Calculated properties

- monoclinic LiFeAs2O7 [C2, no. 5]: r2SCAN+U d ln M/d ln V 0.01, bulk modulus (K) 110 GPa
- trigonal CaGa2Ge2 [P-3m1, no. 164]: HSE06 calculated E_gap 0.00 eV
- tetragonal ErYO2Br2 [P4mm, no. 99]: r2SCAN+rVV10 electron DOS mass mde 0.61 m₀, conduction band effective density of states Nc at 300 K 1.2e+19 cm⁻³, energy separation to the next conduction band 0.36 eV, effective mass (holes) 1.6 m₀, density of states effective mass of holes 1.8 m₀, effective valence band density of states (300 K) 5.8e+19 cm⁻³
- orthorhombic La2Au4Al3 [Cmce, no. 64]: r2SCAN optical reflectivity R at 450 nm 57 %, optical reflectivity R at 550 nm 62 %, optical reflectivity R at 633 nm 66 %, optical reflectivity R at 650 nm 66 %
- monoclinic Er3NiSi3 [C2/m, no. 12]: r2SCAN Drude plasma frequency 2.40 eV, rms band velocity at the Fermi level 2.83 ×10⁵ m/s, bulk resistivity × electron mean free path 25.7 ×10⁻¹⁶ Ω m², lowest Drude plasma frequency 2.11 eV, maximum plasma frequency 2.83 eV, resistivity scaling figure of merit ρλ for the best axis 18.9 ×10⁻¹⁶ Ω m²
- NdPmBr3 [C2/m]: HSE06 (remark: 4f levels left out) calculated min. direct gap 1.11 eV
- laihunite (Fe3Si2O8): r2SCAN+U shifted to the HSE06 gap b-axis refractive index at 589 nm 2.02, refractive index at 589 nm nearly parallel to a* 2.03, refractive index at 589 nm at 7° to the c axis 2.05
- orthorhombic Sr3Zn9Al2 [Immm, no. 71]: r2SCAN optical reflectivity R at 450 nm 66 %, optical reflectivity R at 550 nm 65 %, optical reflectivity R at 633 nm 67 %, optical reflectivity R at 650 nm 67 %
- tetragonal Y5PdAu4 [P4/mmm, no. 123]: r2SCAN volume 22.7 Å3/atom
- SmB2C2 [P4/mbm]: r2SCAN hyperbolic window width 0.05 eV, average interband ε₂ between 800 and 2500 nm 7.0
- monoclinic Hf5NbN6 [C2/m, no. 12]: r2SCAN optical reflectivity R at 450 nm 75 %, optical reflectivity R at 550 nm 82 %, optical reflectivity R at 633 nm 85 %, optical reflectivity R at 650 nm 85 %
- cubic VMnFeCo [F-43m, no. 216]: r2SCAN average atomic basin volume of vanadium from Bader analysis 10.7 Å³, average atomic basin volume of manganese from Bader analysis 12.3 Å³, average atomic basin volume of iron from Bader analysis 12.8 Å³, average atomic basin volume of cobalt from Bader analysis 13.4 Å³
- monoclinic C14H10N2O4W [C2/c, no. 15]: r2SCAN+rVV10 NN H–C separation 1.08 Å, NN C–O separation 1.16 Å, NN N–C separation 1.35 Å, NN W–C separation 1.96 Å
- monoclinic K2Sr3Si3O10 [C2/c, no. 15]: r2SCAN shifted to the HSE06 gap direct absorption edge (α = 1 μm⁻¹) 7.01 eV, calculated absorption onset relative to the band gap 0.68 eV, direct absorption edge (α = 10 μm⁻¹) 7.89 eV, absorption coefficient at 589 nm from direct transitions 0.00 per μm, photovoltaic efficiency limit of a 0.5 μm film from direct optical transitions 0.0 %
- monoclinic PdAuSb4 [P21/c, no. 14]: r2SCAN hyperbolic window width 0.00 eV, average interband ε₂ between 800 and 2500 nm 33
- orthorhombic RbLiNpO3 [Cmcm, no. 63]: r2SCAN conduction-band effective mass 4.00 m₀
- triclinic La3YPt4 [P-1, no. 2]: r2SCAN formation energy per atom -1.28 eV/atom
- hexagonal BaHf3N4 [P63/mmc, no. 194]: r2SCAN imaginary part of the dielectric constant due to interband transitions at 3 eV 2.7, imaginary part of the dielectric constant due to interband transitions at 5 eV 6.5
- orthorhombic Fe2Rh [Cmmm, no. 65]: r2SCAN average atomic basin volume of iron from Bader analysis 11.1 Å³, average atomic basin volume of rhodium from Bader analysis 16.4 Å³
- triclinic Ba2(C3O3N3)(OCN) [P-1, no. 2]: r2SCAN average Bader charge of Ba 1.68 e, average Bader charge of C 1.86 e, average Bader charge of O -1.33 e, average Bader charge of N -1.38 e
- trigonal CsTlWCl6 [P312, no. 149]: r2SCAN+U+rVV10 in-plane (ab) hole effective mass 1.9 m₀
- tetragonal W2FePt [I4/mmm, no. 139]: r2SCAN colour parameter L* 82, CIELAB a* 2, CIELAB b* 1, C* 3
- Mg2FeRh4Ge [P4/mmm]: r2SCAN NN Mg–Rh separation 2.61 Å, NN Rh–Ge separation 2.61 Å, NN Fe–Rh separation 2.63 Å
- Ba5Pt2Sn [I4/mcm]: r2SCAN nearest-neighbour spacing d(Pt–Pt) 2.91 Å, NN Ba–Pt separation 3.32 Å, NN Ba–Sn separation 3.68 Å
- cubic Mg2Ni6N [Fm-3m, no. 225]: r2SCAN imaginary part of the dielectric constant due to interband transitions at 0.5 eV 87, imaginary part of the dielectric constant due to interband transitions at 0.75 eV 89, imaginary part of the dielectric constant due to interband transitions at 1 eV 44, imaginary part of the dielectric constant due to interband transitions at 1.25 eV 20, imaginary part of the dielectric constant due to interband transitions at 1.5 eV 16, imaginary part of the dielectric constant due to interband transitions at 2 eV 11
- orthorhombic Ni5CrO4(BO3)2 [Pmc21, no. 26]: r2SCAN+U volume 9.2 Å3/atom
- triclinic TmWO4Cl [P-1, no. 2]: HSE06 (remark: 4f levels left out) calculated min. direct gap 5.01 eV, calculated Eg^SOC 4.68 eV, calculated direct gap Eg,dir with spin-orbit coupling included 4.95 eV
- monoclinic TaNiSi [P21/m, no. 11]: r2SCAN Drude plasma frequency 1.73 eV, rms band velocity at the Fermi level 1.65 ×10⁵ m/s, bulk resistivity × electron mean free path 29.8 ×10⁻¹⁶ Ω m², lowest Drude plasma frequency 1.40 eV, maximum plasma frequency 1.92 eV, resistivity scaling figure of merit ρλ for the best axis 23.2 ×10⁻¹⁶ Ω m²
- tetragonal Na2Sr2Zn [I4/mmm, no. 139]: r2SCAN formation energy per atom -0.08 eV/atom
- orthorhombic IrSbS [Pbca, no. 61]: r2SCAN average atomic basin volume of iridium from Bader analysis 19.1 Å³, average atomic basin volume of antimony from Bader analysis 19.6 Å³, average atomic basin volume of sulfur from Bader analysis 18.3 Å³
- Mg2HfZr9 [P4/mmm]: r2SCAN ρλ along the worst axis 31.5 ×10⁻¹⁶ Ω m²
- tetragonal La2MnAu3Ge4 [P-4m2, no. 115]: r2SCAN average atomic basin volume of lanthanum from Bader analysis 22.5 Å³, average atomic basin volume of manganese from Bader analysis 14.7 Å³, average atomic basin volume of gold from Bader analysis 24.1 Å³, average atomic basin volume of germanium from Bader analysis 19.1 Å³